Relaxed structures from a DFT study of the reaction Si-H* + B(OEt)3 → Si-B(OEt)2* + EtOH (ligand exchange on a hydrogen-ended surface) on Si(100)-(2×1), with one H on each dimer atom

They can include metastable forms, forms that only their symmetry keeps from distorting, and reference structures, such as a clean host or a free molecule. Many lattices were held, and may come from another functional. Learned potentials proposed many of the starting structures, and made any amorphous part.

A slab (1 B, 6 C, 39 H, 3 O and 56 Si atoms), relaxed in r2SCAN+rVV10 with the first 32 atoms held:
105
Lattice="10.8715 0 0 0 10.8715 0 0 0 27.5" pbc="T T F"
H 0.806 0.806 6.006
H 6.239 0.804 6
H 1.912 1.912 6.006
H 7.35 1.914 6
H 3.524 3.524 6.006
H 8.957 3.522 6
H 4.63 4.63 6.006
H 10.068 4.632 6
H 0.804 6.239 6
H 6.242 6.242 6.006
H 7.348 7.348 6.006
H 1.914 7.35 6
H 3.522 8.957 6
H 8.959 8.959 6.006
H 4.632 10.068 6
H 10.066 10.066 6.006
Si 0 0 6.928
Si 5.436 0 6.928
Si 2.718 2.718 6.928
Si 8.154 2.718 6.928
Si 0 5.436 6.928
Si 5.436 5.436 6.928
Si 2.718 8.154 6.928
Si 8.154 8.154 6.928
Si 4.077 1.359 8.287
Si 9.513 1.359 8.287
Si 1.359 4.077 8.287
Si 6.795 4.077 8.287
Si 4.077 6.795 8.287
Si 9.513 6.795 8.287
Si 1.359 9.513 8.287
Si 6.795 9.513 8.287
Si 8.128 0.026 9.641
Si 5.458 2.696 9.643
Si 10.849 2.741 9.642
Si 8.177 5.411 9.64
Si 2.695 5.459 9.643
Si 0.023 8.131 9.642
Si 5.412 8.177 9.642
Si 2.743 10.849 9.64
Si 1.362 1.36 10.912
Si 4.076 4.077 10.918
Si 6.795 6.793 10.911
Si 9.512 9.516 10.909
Si 6.793 1.361 11.083
Si 9.511 4.076 11.08
Si 1.36 6.795 11.081
Si 4.077 9.515 11.081
Si 0 0.003 12.222
Si 2.715 2.719 12.232
Si 5.437 5.437 12.23
Si 8.149 8.158 12.218
Si 5.432 0.004 12.484
Si 8.152 2.72 12.483
Si 10.87 5.434 12.477
Si 2.718 8.157 12.48
Si 9.591 1.284 13.714
Si 3.998 1.439 13.728
Si 1.43 4 13.724
Si 6.715 4.152 13.726
Si 4.153 6.722 13.719
Si 9.435 6.876 13.703
Si 6.868 9.437 13.716
Si 1.278 9.591 13.713
Si 2.203 0.506 14.934
Si 0.502 2.209 14.944
Si 4.921 3.232 14.948
Si 3.22 4.934 14.935
Si 7.649 5.951 14.922
Si 5.945 7.647 14.935
Si 10.361 8.659 14.927
Si 8.663 10.364 14.92
H 2.569 0.114 16.326
H 0.124 2.578 16.342
H 5.288 2.865 16.345
H 2.844 5.315 16.33
H 8.045 5.601 16.316
H 5.587 8.008 16.338
H 10.737 8.272 16.32
H 8.291 10.749 16.308
H 5.225 0.467 16.986
H 8.11 3.25 16.985
H 4.749 9.778 17.681
C 5.164 10.762 17.918
C 7.928 3.017 18.043
H 0.116 10.356 17.983
O 7.006 1.927 18.092
H 6.385 4.504 18.29
H 8.737 9.307 18.309
O 6.485 10.519 18.416
H 3.275 0.706 18.547
B 7.393 0.668 18.451
H 8.881 2.722 18.491
H 8.013 5.06 18.714
O 8.68 0.437 18.843
C 7.329 4.208 18.756
C 4.295 0.607 18.931
C 10.672 10.013 18.973
H 4.684 1.605 19.136
H 0.217 9.017 19.14
C 9.164 9.983 19.06
H 0.216 10.695 19.719
H 7.137 3.969 19.805
H 4.255 0.043 19.867
H 8.83 9.635 20.045

A slab (1 B, 6 C, 39 H, 3 O and 56 Si atoms), relaxed in r2SCAN+rVV10 with the first 32 atoms held:
105
Lattice="10.8715 0 0 0 10.8715 0 0 0 27.5" pbc="T T F"
H 0.806 0.806 6.006
H 6.239 0.804 6
H 1.912 1.912 6.006
H 7.35 1.914 6
H 3.524 3.524 6.006
H 8.957 3.522 6
H 4.63 4.63 6.006
H 10.068 4.632 6
H 0.804 6.239 6
H 6.242 6.242 6.006
H 7.348 7.348 6.006
H 1.914 7.35 6
H 3.522 8.957 6
H 8.959 8.959 6.006
H 4.632 10.068 6
H 10.066 10.066 6.006
Si 0 0 6.928
Si 5.436 0 6.928
Si 2.718 2.718 6.928
Si 8.154 2.718 6.928
Si 0 5.436 6.928
Si 5.436 5.436 6.928
Si 2.718 8.154 6.928
Si 8.154 8.154 6.928
Si 4.077 1.359 8.287
Si 9.513 1.359 8.287
Si 1.359 4.077 8.287
Si 6.795 4.077 8.287
Si 4.077 6.795 8.287
Si 9.513 6.795 8.287
Si 1.359 9.513 8.287
Si 6.795 9.513 8.287
Si 8.127 0.025 9.641
Si 5.46 2.69 9.642
Si 10.848 2.742 9.64
Si 8.175 5.417 9.646
Si 2.697 5.458 9.64
Si 0.019 8.131 9.64
Si 5.414 8.177 9.643
Si 2.749 10.848 9.641
Si 1.366 1.361 10.905
Si 4.079 4.075 10.911
Si 6.797 6.804 10.924
Si 9.506 9.514 10.911
Si 6.792 1.356 11.087
Si 9.506 4.071 11.081
Si 1.359 6.796 11.073
Si 4.089 9.518 11.086
Si 0.005 0.001 12.205
Si 2.716 2.721 12.226
Si 5.446 5.424 12.227
Si 8.139 8.181 12.247
Si 5.444 0 12.506
Si 8.156 2.703 12.487
Si 10.869 5.438 12.467
Si 2.72 8.158 12.468
Si 9.581 1.242 13.701
Si 3.996 1.442 13.725
Si 1.421 4.001 13.711
Si 6.721 4.136 13.73
Si 4.145 6.709 13.696
Si 9.441 6.881 13.696
Si 1.28 9.592 13.696
Si 6.888 9.463 13.787
Si 2.184 0.522 14.911
Si 0.476 2.211 14.914
Si 4.911 3.239 14.942
Si 3.209 4.935 14.923
Si 7.662 5.94 14.912
Si 5.943 7.614 14.91
Si 10.372 8.66 14.919
Si 8.675 10.385 15.044
H 2.531 0.151 16.312
H 0.107 2.576 16.315
H 2.837 5.325 16.317
H 8.044 5.615 16.319
H 5.538 7.866 16.331
H 10.832 8.195 16.26
H 5.242 2.893 16.352
H 4.729 10.024 16.537
O 7.777 1.698 16.673
B 8.423 0.508 16.826
H 5.28 0.675 17.231
H 7.551 3.622 17.272
C 5.143 10.484 17.445
H 6.432 9.022 17.506
C 7.828 2.672 17.737
H 9.279 9.108 17.662
O 6.453 9.967 17.704
H 0.697 10.133 17.726
O 9.093 0.275 17.983
H 8.861 2.75 18.092
C 9.543 9.867 18.409
H 3.243 10.725 18.445
H 5.852 2.361 18.561
C 4.222 10.273 18.628
C 0.162 9.898 18.65
H 4.072 9.206 18.819
C 6.896 2.342 18.882
H 0.512 8.926 19.009
H 7.119 1.356 19.294
H 8.998 9.627 19.328
H 0.413 10.656 19.396
H 4.651 10.726 19.525
H 7.016 3.087 19.674

A slab (1 B, 6 C, 39 H, 3 O and 56 Si atoms), relaxed in r2SCAN+rVV10 with the first 32 atoms held:
105
Lattice="10.8715 0 0 0 10.8715 0 0 0 27.5" pbc="T T F"
H 0.806 0.806 6.005
H 6.239 0.804 6
H 1.912 1.912 6.005
H 7.35 1.914 6
H 3.524 3.524 6.005
H 8.957 3.522 6
H 4.63 4.63 6.005
H 10.068 4.632 6
H 0.804 6.239 6
H 6.242 6.242 6.005
H 7.348 7.348 6.005
H 1.914 7.35 6
H 3.522 8.957 6
H 8.959 8.959 6.005
H 4.632 10.068 6
H 10.066 10.066 6.005
Si 0 0 6.928
Si 5.436 0 6.928
Si 2.718 2.718 6.928
Si 8.154 2.718 6.928
Si 0 5.436 6.928
Si 5.436 5.436 6.928
Si 2.718 8.154 6.928
Si 8.154 8.154 6.928
Si 4.077 1.359 8.287
Si 9.513 1.359 8.287
Si 1.359 4.077 8.287
Si 6.795 4.077 8.287
Si 4.077 6.795 8.287
Si 9.513 6.795 8.287
Si 1.359 9.513 8.287
Si 6.795 9.513 8.287
Si 8.131 0.022 9.642
Si 5.46 2.694 9.641
Si 10.848 2.742 9.641
Si 8.177 5.412 9.642
Si 2.694 5.46 9.642
Si 0.023 8.13 9.641
Si 5.413 8.177 9.642
Si 2.742 10.848 9.642
Si 1.358 1.359 10.912
Si 4.079 4.078 10.912
Si 6.796 6.795 10.915
Si 9.512 9.509 10.914
Si 6.795 1.359 11.081
Si 9.511 4.077 11.082
Si 1.359 6.795 11.082
Si 4.077 9.512 11.081
Si 2.719 2.72 12.222
Si 5.437 5.436 12.228
Si 8.155 8.15 12.233
Si 10.87 10.869 12.224
Si 8.153 2.718 12.482
Si 10.869 5.438 12.482
Si 2.718 8.154 12.482
Si 5.439 10.869 12.481
Si 9.587 1.278 13.714
Si 4 1.435 13.712
Si 1.435 4.002 13.713
Si 6.719 4.155 13.721
Si 4.156 6.72 13.72
Si 9.435 6.869 13.73
Si 6.874 9.435 13.723
Si 1.281 9.589 13.716
Si 2.21 0.509 14.929
Si 0.507 2.208 14.92
Si 4.922 3.228 14.928
Si 3.224 4.929 14.932
Si 7.644 5.939 14.949
Si 5.944 7.646 14.942
Si 10.366 8.664 14.939
Si 8.664 10.364 14.942
H 2.596 0.131 16.32
H 0.122 2.598 16.303
H 5.28 2.86 16.328
H 2.86 5.295 16.333
H 8.011 5.552 16.343
H 5.564 8.027 16.335
H 10.748 8.299 16.335
H 8.3 10.735 16.338
H 10.791 5.407 16.737
H 7.599 2.297 17.091
H 0.277 10.701 17.69
C 0.093 5.624 17.797
H 0.97 6.273 17.873
H 6.592 0.218 18.064
C 7.65 2.094 18.17
H 1.157 3.779 18.168
H 10.096 6.168 18.178
H 5.563 1.624 18.392
O 8.901 1.463 18.457
O 9.991 3.561 18.507
C 6.535 1.17 18.599
B 10.043 2.199 18.589
C 0.312 4.348 18.573
C 0.423 0.136 18.736
H 2.576 0.143 18.669
H 7.591 3.057 18.688
O 0.36 1.563 18.813
H 1.86 9.469 19.162
C 1.769 10.555 19.246
H 10.478 10.568 19.319
H 0.532 4.562 19.626
H 6.599 0.965 19.671
H 1.896 10.834 20.295

A slab (1 B, 6 C, 39 H, 3 O and 56 Si atoms), relaxed in r2SCAN+rVV10 with the first 32 atoms held:
105
Lattice="10.8715 0 0 0 10.8715 0 0 0 27.5" pbc="T T F"
H 0.806 0.806 6.005
H 6.239 0.804 6
H 1.912 1.912 6.005
H 7.35 1.914 6
H 3.524 3.524 6.005
H 8.957 3.522 6
H 4.63 4.63 6.005
H 10.068 4.632 6
H 0.804 6.239 6
H 6.242 6.242 6.005
H 7.348 7.348 6.005
H 1.914 7.35 6
H 3.522 8.957 6
H 8.959 8.959 6.005
H 4.632 10.068 6
H 10.066 10.066 6.005
Si 0 0 6.928
Si 5.436 0 6.928
Si 2.718 2.718 6.928
Si 8.154 2.718 6.928
Si 0 5.436 6.928
Si 5.436 5.436 6.928
Si 2.718 8.154 6.928
Si 8.154 8.154 6.928
Si 4.077 1.359 8.287
Si 9.513 1.359 8.287
Si 1.359 4.077 8.287
Si 6.795 4.077 8.287
Si 4.077 6.795 8.287
Si 9.513 6.795 8.287
Si 1.359 9.513 8.287
Si 6.795 9.513 8.287
Si 8.13 0.024 9.641
Si 5.458 2.695 9.642
Si 10.848 2.741 9.642
Si 8.178 5.412 9.64
Si 2.696 5.458 9.642
Si 0.024 8.129 9.642
Si 5.412 8.177 9.642
Si 2.742 10.848 9.641
Si 1.361 1.359 10.912
Si 4.077 4.075 10.917
Si 6.793 6.792 10.911
Si 9.512 9.514 10.91
Si 6.794 1.359 11.082
Si 9.512 4.077 11.08
Si 1.361 6.794 11.081
Si 4.076 9.512 11.082
Si 0.003 0 12.223
Si 2.716 2.716 12.232
Si 5.439 5.433 12.23
Si 8.15 8.155 12.22
Si 5.433 0 12.482
Si 8.153 2.718 12.481
Si 0.002 5.434 12.48
Si 2.719 8.152 12.484
Si 9.593 1.283 13.71
Si 3.999 1.435 13.724
Si 1.434 3.998 13.726
Si 6.718 4.15 13.725
Si 4.156 6.715 13.722
Si 9.436 6.875 13.707
Si 6.868 9.434 13.716
Si 1.28 9.589 13.719
Si 2.205 0.506 14.939
Si 0.501 2.208 14.944
Si 4.928 3.223 14.946
Si 3.227 4.927 14.941
Si 7.653 5.945 14.927
Si 5.949 7.641 14.937
Si 10.358 8.662 14.932
Si 8.658 10.369 14.92
H 2.574 0.121 16.334
H 0.117 2.579 16.338
H 5.299 2.839 16.338
H 2.852 5.308 16.335
H 8.047 5.585 16.32
H 5.585 8.001 16.338
H 10.731 8.278 16.326
H 8.275 10.768 16.3
H 5.117 0.476 17.198
H 8.027 3.262 17.215
H 4.818 9.672 17.697
H 0.164 10.627 17.859
C 5.164 10.65 18.043
H 6.042 4.452 18.169
H 8.862 9.42 18.186
O 6.862 1.927 18.261
C 7.706 3.081 18.25
O 6.531 10.468 18.436
B 7.362 0.678 18.5
O 8.684 0.521 18.8
H 8.602 2.893 18.849
C 6.926 4.26 18.784
H 7.546 5.16 18.784
C 10.761 10.227 18.84
H 3.264 0.346 18.874
H 0.371 9.253 18.961
C 9.26 10.094 18.954
C 4.309 0.27 19.191
H 4.639 1.256 19.524
H 0.276 0.033 19.605
H 6.596 4.067 19.808
H 8.972 9.687 19.931
H 4.362 10.446 20.033

A slab (1 B, 6 C, 39 H, 3 O and 56 Si atoms), relaxed in r2SCAN+rVV10 with the first 32 atoms held:
105
Lattice="10.8715 0 0 0 10.8715 0 0 0 27.5" pbc="T T F"
H 0.806 0.806 6.005
H 6.239 0.804 6
H 1.912 1.912 6.005
H 7.35 1.914 6
H 3.524 3.524 6.005
H 8.957 3.522 6
H 4.63 4.63 6.005
H 10.068 4.632 6
H 0.804 6.239 6
H 6.242 6.242 6.005
H 7.348 7.348 6.005
H 1.914 7.35 6
H 3.522 8.957 6
H 8.959 8.959 6.005
H 4.632 10.068 6
H 10.066 10.066 6.005
Si 0 0 6.928
Si 5.436 0 6.928
Si 2.718 2.718 6.928
Si 8.154 2.718 6.928
Si 0 5.436 6.928
Si 5.436 5.436 6.928
Si 2.718 8.154 6.928
Si 8.154 8.154 6.928
Si 4.077 1.359 8.287
Si 9.513 1.359 8.287
Si 1.359 4.077 8.287
Si 6.795 4.077 8.287
Si 4.077 6.795 8.287
Si 9.513 6.795 8.287
Si 1.359 9.513 8.287
Si 6.795 9.513 8.287
Si 8.129 0.021 9.641
Si 5.459 2.693 9.642
Si 10.849 2.743 9.64
Si 8.177 5.414 9.642
Si 2.693 5.458 9.641
Si 0.023 8.13 9.643
Si 5.413 8.179 9.641
Si 2.743 10.848 9.642
Si 1.361 1.362 10.911
Si 4.074 4.075 10.911
Si 6.797 6.799 10.913
Si 9.509 9.511 10.916
Si 6.793 1.354 11.082
Si 9.512 4.077 11.08
Si 1.36 6.796 11.081
Si 4.08 9.515 11.082
Si 10.87 0.004 12.218
Si 2.721 2.714 12.232
Si 5.431 5.441 12.216
Si 8.154 8.153 12.239
Si 8.153 2.714 12.475
Si 0 5.437 12.48
Si 2.723 8.155 12.478
Si 5.438 10.868 12.493
Si 9.588 1.28 13.714
Si 4.001 1.435 13.735
Si 1.435 4.001 13.715
Si 6.711 4.153 13.695
Si 4.159 6.722 13.718
Si 9.441 6.868 13.729
Si 6.873 9.431 13.739
Si 1.282 9.594 13.702
Si 2.199 0.506 14.936
Si 0.503 2.213 14.929
Si 4.927 3.243 14.929
Si 3.221 4.937 14.93
Si 7.647 5.921 14.928
Si 10.379 8.666 14.932
Si 8.672 10.363 14.942
Si 5.949 7.632 14.953
H 2.546 0.114 16.333
H 0.127 2.593 16.323
H 5.316 2.912 16.328
H 2.845 5.31 16.326
H 8.016 5.491 16.308
H 10.794 8.309 16.317
H 8.31 10.757 16.334
H 5.571 7.988 16.352
H 5.256 10.477 16.831
H 8.606 7.57 17.334
H 6.306 0.919 17.406
C 5.449 0.292 17.661
H 4.575 0.939 17.78
H 10.19 0.483 18.05
H 9.135 2.752 18.183
H 0.021 7.108 18.289
C 8.81 7.652 18.41
H 9.783 5.745 18.523
O 9.112 9.019 18.705
C 9.982 6.785 18.799
O 6.798 9.48 18.788
B 8.09 9.916 18.834
H 7.899 7.35 18.936
C 5.713 10.4 18.939
O 8.363 0.37 19.021
C 9.714 0.837 18.973
C 9.695 2.346 19.03
H 10.713 2.742 18.992
H 4.845 9.794 19.216
H 5.928 0.22 19.76
H 10.276 0.415 19.814
H 10.156 6.829 19.877
H 9.223 2.69 19.952

A slab (1 B, 6 C, 39 H, 3 O and 56 Si atoms), relaxed in r2SCAN+rVV10 with the first 32 atoms held:
105
Lattice="10.8715 0 0 0 10.8715 0 0 0 27.5" pbc="T T F"
H 0.806 0.806 6.006
H 6.239 0.804 6
H 1.912 1.912 6.006
H 7.35 1.914 6
H 3.524 3.524 6.006
H 8.957 3.522 6
H 4.63 4.63 6.006
H 10.068 4.632 6
H 0.804 6.239 6
H 6.242 6.242 6.006
H 7.348 7.348 6.006
H 1.914 7.35 6
H 3.522 8.957 6
H 8.959 8.959 6.006
H 4.632 10.068 6
H 10.066 10.066 6.006
Si 0 0 6.928
Si 5.436 0 6.928
Si 2.718 2.718 6.928
Si 8.154 2.718 6.928
Si 0 5.436 6.928
Si 5.436 5.436 6.928
Si 2.718 8.154 6.928
Si 8.154 8.154 6.928
Si 4.077 1.359 8.287
Si 9.513 1.359 8.287
Si 1.359 4.077 8.287
Si 6.795 4.077 8.287
Si 4.077 6.795 8.287
Si 9.513 6.795 8.287
Si 1.359 9.513 8.287
Si 6.795 9.513 8.287
Si 8.129 0.025 9.642
Si 5.46 2.694 9.643
Si 10.849 2.741 9.642
Si 8.178 5.411 9.642
Si 2.696 5.457 9.642
Si 0.023 8.131 9.642
Si 5.415 8.177 9.641
Si 2.742 10.848 9.643
Si 1.361 1.36 10.914
Si 4.08 4.076 10.917
Si 6.796 6.793 10.913
Si 9.509 9.513 10.912
Si 6.796 1.36 11.085
Si 9.511 4.072 11.082
Si 1.36 6.794 11.079
Si 4.082 9.514 11.081
Si 10.865 0.005 12.223
Si 2.724 2.714 12.231
Si 5.439 5.437 12.232
Si 8.153 8.151 12.228
Si 5.439 0.001 12.488
Si 8.152 2.717 12.491
Si 0 5.432 12.476
Si 2.724 8.152 12.474
Si 9.588 1.279 13.73
Si 4.006 1.436 13.732
Si 1.439 4.002 13.713
Si 6.715 4.155 13.729
Si 4.156 6.721 13.723
Si 9.437 6.864 13.715
Si 6.876 9.433 13.725
Si 1.282 9.587 13.697
Si 2.201 0.5 14.922
Si 0.514 2.213 14.932
Si 3.222 4.933 14.936
Si 7.648 5.946 14.943
Si 5.944 7.649 14.947
Si 10.38 8.65 14.921
Si 8.675 10.345 14.938
Si 4.924 3.233 14.953
H 2.536 0.097 16.316
H 0.165 2.597 16.332
H 2.838 5.311 16.329
H 8.03 5.575 16.338
H 5.569 8.03 16.342
H 10.783 8.268 16.307
H 8.312 10.687 16.339
H 5.299 2.876 16.35
H 8.154 2.862 16.61
H 5.033 0.457 16.973
C 8.231 2.439 17.621
H 9.13 1.816 17.662
O 7.07 1.63 17.806
H 4.21 10.037 17.867
C 4.803 0.078 17.977
H 7.766 8.472 18.175
H 3.104 1.364 18.299
H 9.517 8.737 18.312
B 7.126 0.471 18.528
H 9.162 4.18 18.477
H 7.395 4.16 18.615
O 6.014 10.557 18.629
C 8.294 3.539 18.657
C 4.053 1.116 18.784
H 4.642 2.032 18.872
C 8.597 8.571 18.878
O 8.284 0.097 19.145
H 8.696 7.63 19.427
H 8.38 3.114 19.66
H 3.837 0.737 19.786
C 8.351 9.716 19.837
H 7.424 9.557 20.398
H 9.175 9.81 20.55

A slab (1 B, 4 C, 33 H, 2 O and 56 Si atoms), relaxed in r2SCAN+rVV10 with the first 32 atoms held:
96
Lattice="10.8715 0 0 0 10.8715 0 0 0 27.5" pbc="T T F"
H 0.806 0.806 6.005
H 6.239 0.804 6
H 1.912 1.912 6.005
H 7.35 1.914 6
H 3.524 3.524 6.005
H 8.957 3.522 6
H 4.63 4.63 6.005
H 10.068 4.632 6
H 0.804 6.239 6
H 6.242 6.242 6.005
H 7.348 7.348 6.005
H 1.914 7.35 6
H 3.522 8.957 6
H 8.959 8.959 6.005
H 4.632 10.068 6
H 10.066 10.066 6.005
Si 0 0 6.928
Si 5.436 0 6.928
Si 2.718 2.718 6.928
Si 8.154 2.718 6.928
Si 0 5.436 6.928
Si 5.436 5.436 6.928
Si 2.718 8.154 6.928
Si 8.154 8.154 6.928
Si 4.077 1.359 8.287
Si 9.513 1.359 8.287
Si 1.359 4.077 8.287
Si 6.795 4.077 8.287
Si 4.077 6.795 8.287
Si 9.513 6.795 8.287
Si 1.359 9.513 8.287
Si 6.795 9.513 8.287
Si 8.13 0.024 9.642
Si 5.459 2.693 9.641
Si 10.847 2.742 9.641
Si 8.177 5.412 9.641
Si 2.695 5.459 9.642
Si 0.022 8.13 9.64
Si 5.413 8.176 9.643
Si 2.744 10.847 9.64
Si 1.361 1.359 10.907
Si 4.079 4.076 10.913
Si 6.795 6.793 10.915
Si 9.512 9.512 10.913
Si 6.795 1.36 11.083
Si 9.508 4.076 11.083
Si 1.356 6.795 11.08
Si 4.079 9.512 11.083
Si 0 0.004 12.218
Si 2.716 2.718 12.222
Si 5.441 5.429 12.231
Si 8.151 8.155 12.228
Si 8.154 2.715 12.487
Si 10.866 5.437 12.481
Si 2.715 8.154 12.478
Si 5.441 10.87 12.485
Si 9.585 1.268 13.711
Si 3.996 1.433 13.714
Si 1.43 3.997 13.713
Si 6.717 4.145 13.734
Si 4.149 6.715 13.71
Si 9.431 6.874 13.721
Si 6.885 9.441 13.728
Si 1.277 9.592 13.711
Si 2.205 0.508 14.93
Si 0.499 2.206 14.926
Si 4.914 3.223 14.937
Si 3.217 4.929 14.928
Si 7.639 5.946 14.941
Si 5.933 7.648 14.928
Si 10.356 8.672 14.929
Si 8.656 10.387 14.979
H 2.582 0.13 16.325
H 0.138 2.582 16.325
H 5.252 2.844 16.338
H 2.841 5.308 16.323
H 8.019 5.585 16.343
H 5.54 8.02 16.321
H 10.766 8.269 16.309
B 8.111 0.266 16.801
O 7.975 1.619 16.802
H 8.164 8.583 17.055
H 7.152 3.253 17.681
O 7.875 10.44 17.941
C 7.639 2.332 18.01
C 8.018 9.022 18.051
H 9.59 3.22 18.216
H 7.075 8.635 18.449
H 6.924 1.745 18.594
H 10.109 9.088 18.557
C 8.885 2.636 18.811
C 9.176 8.687 18.961
H 9.376 1.712 19.128
H 9.281 7.603 19.054
H 8.626 3.211 19.705
H 9.017 9.11 19.956

A slab (1 B, 4 C, 33 H, 2 O and 56 Si atoms), relaxed in r2SCAN+rVV10 with the first 32 atoms held:
96
Lattice="10.8715 0 0 0 10.8715 0 0 0 27.5" pbc="T T F"
H 0.806 0.806 6.005
H 6.239 0.804 6
H 1.912 1.912 6.005
H 7.35 1.914 6
H 3.524 3.524 6.005
H 8.957 3.522 6
H 4.63 4.63 6.005
H 10.068 4.632 6
H 0.804 6.239 6
H 6.242 6.242 6.005
H 7.348 7.348 6.005
H 1.914 7.35 6
H 3.522 8.957 6
H 8.959 8.959 6.005
H 4.632 10.068 6
H 10.066 10.066 6.005
Si 0 0 6.928
Si 5.436 0 6.928
Si 2.718 2.718 6.928
Si 8.154 2.718 6.928
Si 0 5.436 6.928
Si 5.436 5.436 6.928
Si 2.718 8.154 6.928
Si 8.154 8.154 6.928
Si 4.077 1.359 8.287
Si 9.513 1.359 8.287
Si 1.359 4.077 8.287
Si 6.795 4.077 8.287
Si 4.077 6.795 8.287
Si 9.513 6.795 8.287
Si 1.359 9.513 8.287
Si 6.795 9.513 8.287
Si 8.13 0.024 9.642
Si 5.46 2.694 9.641
Si 10.85 2.741 9.643
Si 8.178 5.409 9.639
Si 2.694 5.459 9.642
Si 0.023 8.131 9.64
Si 5.411 8.179 9.641
Si 2.741 10.849 9.641
Si 1.361 1.359 10.917
Si 4.076 4.074 10.913
Si 6.795 6.792 10.905
Si 9.513 9.513 10.912
Si 6.793 1.359 11.082
Si 9.512 4.074 11.082
Si 1.359 6.798 11.08
Si 4.076 9.516 11.082
Si 10.868 0.002 12.229
Si 2.724 2.713 12.233
Si 5.435 5.438 12.22
Si 8.15 8.151 12.216
Si 5.437 -0.001 12.485
Si 8.154 2.713 12.485
Si 10.87 5.439 12.478
Si 2.715 8.159 12.482
Si 9.582 1.269 13.727
Si 4.008 1.435 13.735
Si 1.437 4.005 13.712
Si 6.719 4.158 13.71
Si 4.156 6.723 13.712
Si 9.432 6.876 13.711
Si 6.883 9.438 13.705
Si 1.276 9.594 13.722
Si 2.204 0.513 14.941
Si 0.502 2.22 14.928
Si 4.931 3.241 14.934
Si 3.225 4.937 14.927
Si 7.644 5.947 14.927
Si 5.947 7.654 14.924
Si 10.349 8.671 14.932
Si 8.631 10.369 14.975
H 2.562 0.132 16.343
H 0.131 2.612 16.322
H 5.314 2.911 16.336
H 2.848 5.314 16.323
H 8.021 5.568 16.323
H 5.572 8.014 16.322
H 10.75 8.267 16.314
O 6.49 0.169 16.749
B 7.844 0.048 16.778
H 10.391 0.029 17.074
H 4.827 0.988 17.575
O 8.517 0.3 17.929
C 5.75 0.525 17.933
C 9.933 0.173 18.063
H 4.889 9.438 18.183
H 10.304 1.122 18.463
H 6.314 1.266 18.507
H 9.893 8.953 18.572
C 5.45 10.171 18.766
C 10.268 9.895 18.982
H 6.373 9.706 19.119
H 0.481 9.81 19.097
H 4.851 10.45 19.638
H 9.823 10.048 19.968

A slab (1 B, 4 C, 33 H, 2 O and 56 Si atoms), relaxed in r2SCAN+rVV10 with the first 32 atoms held:
96
Lattice="10.8715 0 0 0 10.8715 0 0 0 27.5" pbc="T T F"
H 0.806 0.806 6.005
H 6.239 0.804 6
H 1.912 1.912 6.005
H 7.35 1.914 6
H 3.524 3.524 6.005
H 8.957 3.522 6
H 4.63 4.63 6.005
H 10.068 4.632 6
H 0.804 6.239 6
H 6.242 6.242 6.005
H 7.348 7.348 6.005
H 1.914 7.35 6
H 3.522 8.957 6
H 8.959 8.959 6.005
H 4.632 10.068 6
H 10.066 10.066 6.005
Si 0 0 6.928
Si 5.436 0 6.928
Si 2.718 2.718 6.928
Si 8.154 2.718 6.928
Si 0 5.436 6.928
Si 5.436 5.436 6.928
Si 2.718 8.154 6.928
Si 8.154 8.154 6.928
Si 4.077 1.359 8.287
Si 9.513 1.359 8.287
Si 1.359 4.077 8.287
Si 6.795 4.077 8.287
Si 4.077 6.795 8.287
Si 9.513 6.795 8.287
Si 1.359 9.513 8.287
Si 6.795 9.513 8.287
Si 8.129 0.023 9.642
Si 5.459 2.694 9.642
Si 10.848 2.742 9.641
Si 8.178 5.409 9.641
Si 2.694 5.459 9.642
Si 0.022 8.131 9.641
Si 5.413 8.179 9.64
Si 2.741 10.85 9.643
Si 1.357 1.36 10.915
Si 4.075 4.075 10.914
Si 6.796 6.794 10.906
Si 9.513 9.514 10.913
Si 6.795 1.36 11.084
Si 9.509 4.07 11.083
Si 1.356 6.795 11.079
Si 4.082 9.518 11.08
Si 10.861 0.01 12.23
Si 2.717 2.715 12.231
Si 5.436 5.439 12.219
Si 8.156 8.149 12.221
Si 5.442 0.001 12.488
Si 8.155 2.71 12.491
Si 10.867 5.432 12.477
Si 2.716 8.161 12.47
Si 9.572 1.264 13.743
Si 4.002 1.437 13.729
Si 1.425 3.996 13.716
Si 6.715 4.157 13.712
Si 4.147 6.724 13.702
Si 9.436 6.87 13.716
Si 6.891 9.435 13.716
Si 1.283 9.597 13.704
Si 2.205 0.509 14.937
Si 0.497 2.208 14.941
Si 4.917 3.25 14.923
Si 3.213 4.941 14.918
Si 7.639 5.944 14.93
Si 5.936 7.65 14.918
Si 10.373 8.663 14.919
Si 8.654 10.355 14.998
H 2.579 0.123 16.331
H 0.135 2.587 16.34
H 5.278 2.933 16.329
H 2.847 5.321 16.316
H 8.009 5.569 16.33
H 5.554 8.032 16.312
H 10.808 8.258 16.29
B 7.994 0.01 16.86
O 7.533 1.283 16.956
H 8.21 8.272 16.984
H 4.962 1.332 17.754
C 8.301 8.701 17.99
O 7.957 10.087 17.962
H 6.948 2.871 18.067
C 7.022 1.789 18.208
H 9.348 8.61 18.298
C 5.677 1.195 18.568
H 6.346 8.066 18.636
H 5.764 0.13 18.783
H 7.757 1.591 18.995
H 7.653 6.928 19.007
C 7.388 7.987 18.957
H 5.281 1.697 19.456
H 7.478 8.416 19.958
